First-principles data

Task: estimate the PBEsol result for orthorhombic Si$_7$C (#25) (-1.2% uniaxial strain along [010]).
Answer: lowest ω$_{opt}$(Γ) (< 0 if imaginary) 119.8 1/cm

Task: estimate the v2-sregTM result for hexagonal Ba$_2$Ag$_2$AsBi (#187).
Answer: density of states within about 0.2 eV of the Fermi energy 0.057 states/eV per atom

Q: What does rigid-ion Morse (force field) give for NiAs-type BaO (P63/mmc)?
A: The lowest ω$_{opt}$(Γ) (< 0 if imaginary) is 85.07 1/cm.

Q: What does vdW-DF2 give for rhombohedral Ti$_2$SiC (#160)?
A: The density of states within about 0.2 eV of the Fermi energy is 0.534 states/eV per atom and the ⟨v$_F$⟩ is 3.873 10⁵ m/s.

Q: What does HSE12s+SOC give for B1 hafnium monocarbide?
A: The density of states within about 0.2 eV of the Fermi energy is 0.103 states/eV per atom.

Q: What does r²SCAN give for AlScCu2Se4 (I-42m)?
A: The cell volume per atom is 23 Å3/atom.

Q: What does LDA give for monoclinic Cd$_2$Hg$_2$SeS$_3$ (#5) (remark: doubtful: it includes the strain energy of another functional's geometry)?
A: The E$_{form}$ is -0.4 eV atom⁻¹.

Q: What does GAM give for ScCoH6 (R-3m)?
A: The bulk modulus B is 75 GPa.